formula & case & method & length of the bond between Ga and the carboxyl O of the ligand [Å] & shortest gallium–water bond length [Å] & Ga–H2O bond length (max) [Å] \\
\hline
[Ga(C$_8$H$_4$O$_4$)(H$_2$O)$_4$]⁺ cation in water & octahedral, singlet, ligand bound by 2 carboxyl O; ligand, in any protonation state: phthalate & B3LYP-D4/C-PCM with no outer waters & 1.914 & 2.032 & 2.041 \\